## tetragonal BrF5Pb2Ra (space group P4/nmm)
r2SCAN shifted to the HSE06 gap results
no(589 nm): 1.95
nc(589 nm): 1.90

## Pd2NiGa (space group Fmmm)
DFT (r2SCAN) results
largest magnetic moment from the spin density integrated over an atomic sphere: 0.58 Bohr magnetons

## Fr2NaMgF6 (space group Fm-3m)
DFT (r2SCAN) results
Mg–F nearest-neighbor distance: 2.01 angstrom
Na–F nearest-neighbor distance: 2.37 angstrom
Fr–F nearest-neighbor distance: 3.10 angstrom

## monoclinic In3MnPd6 (space group P2_1/m)
DFT (r2SCAN) results
average QTAIM atomic volume of Mn: 11.7 Å^3
average QTAIM atomic volume of Pd: 17.6 Å^3
average QTAIM atomic volume of In: 15.6 Å^3

## orthorhombic AlSiY2 (space group Pmc2_1)
DFT (r2SCAN) results
K0: 80 GPa

## monoclinic Ca5PuTe6 (space group C2/m)
r2SCAN+rVV10 results
number of electrons in occupied 6d states per Pu atom: 1.9
number of electrons in occupied 5f states per Pu atom: 5.8
DOS-weighted average of E − EF over occupied Pu 5f states: -0.62 eV
number of electrons in occupied 5s states per Te atom: 1.8
DOS-weighted average of E − EF over occupied Te 5s states: -12.07 eV
number of electrons in occupied 5p states per Te atom: 5.2

## orthorhombic CoCuF5 (space group Immm)
r2SCAN+U results
energy above the hull (EAH): 88 meV atom⁻¹
crystal density: 4.02 g cm⁻³

## hexagonal CdSnYb (space group P-62m)
DFT (r2SCAN) results
ħω_p: 0.92 eV
root-mean-square Fermi velocity: 2.44 ×10⁵ m/s
ρλ: 156 ×10⁻¹⁶ Ω m²
lowest free-carrier plasma energy: 0.84 eV
largest intraband plasma frequency: 1.07 eV
ρλ product along the best axis: 133 ×10⁻¹⁶ Ω m²